compound; space group; theory; result
Co4Nb4Si7; I4/mmm; r²SCAN; "unscreened Drude plasma frequency ħω_p 2.39 eV; minimum unscreened plasma energy over polarizations 2.14 eV; solar energy absorption of an opaque layer 46 %; light transmittance τ_v of a 10 nm layer 26 %; mean ε2 over 800–2500 nm (interband only, no Drude term) 39"
Cu7Rh3; C2/m; r²SCAN; "unscreened Drude plasma frequency ħω_p 3.83 eV; minimum unscreened plasma energy over polarizations 3.04 eV; plasmonic quality factor −ε_1/ε_2 at 633 nm 0.53; solar energy absorption of an opaque layer 31 %; light transmittance τ_v of a 10 nm layer 22 %; spectral width of the indefinite-permittivity range 0.00 eV"
MgAuAs; F-43m; r²SCAN; "unscreened Drude plasma frequency ħω_p 2.82 eV; first (lowest) plasmon energy 13.32 eV; solar energy absorption of an opaque layer 61 %; light transmittance τ_v of a 10 nm layer 41 %; mean ε2 over 800–2500 nm (interband only, no Drude term) 12"
BiY6Sb3Te2; C2/m; r2SCAN+rVV10; "unscreened Drude plasma frequency ħω_p 3.86 eV; minimum unscreened plasma energy over polarizations 3.75 eV; first (lowest) plasmon energy 1.05 eV; width of the transparency window above the plasmon 0.00 eV; solar energy absorption of an opaque layer 62 %; light transmittance τ_v of a 10 nm layer 43 %"
Ni2HfSi3; I4/mmm; r²SCAN; "unscreened Drude plasma frequency ħω_p 3.78 eV; minimum unscreened plasma energy over polarizations 2.39 eV; first (lowest) plasmon energy 19.95 eV; solar energy absorption of an opaque layer 47 %; light transmittance τ_v of a 10 nm layer 21 %; spectral width of the indefinite-permittivity range 0.00 eV"
LaSn2Se4; Cmcm; r2SCAN+rVV10; "unscreened Drude plasma frequency ħω_p 2.41 eV; minimum unscreened plasma energy over polarizations 2.18 eV; first (lowest) plasmon energy 15.66 eV; solar energy absorption of an opaque layer 63 %; light transmittance τ_v of a 10 nm layer 29 %; spectral width of the indefinite-permittivity range 0.00 eV"
CuPt6Pd2; P-6m2; r²SCAN; "unscreened Drude plasma frequency ħω_p 7.01 eV; minimum unscreened plasma energy over polarizations 3.99 eV; plasmonic quality factor −ε_1/ε_2 at 633 nm 0.97; solar energy absorption of an opaque layer 22 %; light transmittance τ_v of a 10 nm layer 21 %; spectral width of the indefinite-permittivity range 0.00 eV"
AgPtZr; I4mm; r²SCAN; "unscreened Drude plasma frequency ħω_p 4.29 eV; minimum unscreened plasma energy over polarizations 4.12 eV; first (lowest) plasmon energy 11.49 eV; interband transition threshold 0.74 eV; solar energy absorption of an opaque layer 53 %; light transmittance τ_v of a 10 nm layer 26 %"
In4NiLa; Pmma; r²SCAN; "unscreened Drude plasma frequency ħω_p 3.16 eV; minimum unscreened plasma energy over polarizations 2.45 eV; first (lowest) plasmon energy 11.87 eV; plasmonic quality factor −ε_1/ε_2 at 633 nm 0.34; solar energy absorption of an opaque layer 37 %; light transmittance τ_v of a 10 nm layer 20 %"
FeMnTi2; P4/mmm; r²SCAN; "unscreened Drude plasma frequency ħω_p 5.04 eV; first (lowest) plasmon energy 15.85 eV; solar energy absorption of an opaque layer 44 %; light transmittance τ_v of a 10 nm layer 27 %; spectral width of the indefinite-permittivity range 0.00 eV; mean ε2 over 800–2500 nm (interband only, no Drude term) 28"
ZnCaBa2; P4/mmm; r²SCAN; "unscreened Drude plasma frequency ħω_p 3.13 eV; minimum unscreened plasma energy over polarizations 2.92 eV; first (lowest) plasmon energy 7.69 eV; plasmonic quality factor −ε_1/ε_2 at 633 nm 1.0; solar energy absorption of an opaque layer 39 %; light transmittance τ_v of a 10 nm layer 51 %"
Ga2Pd2Mg; C2/c; r²SCAN; "unscreened Drude plasma frequency ħω_p 4.72 eV; minimum unscreened plasma energy over polarizations 4.22 eV; first (lowest) plasmon energy 14.14 eV; plasmonic quality factor −ε_1/ε_2 at 633 nm 0.59; solar energy absorption of an opaque layer 35 %; light transmittance τ_v of a 10 nm layer 32 %"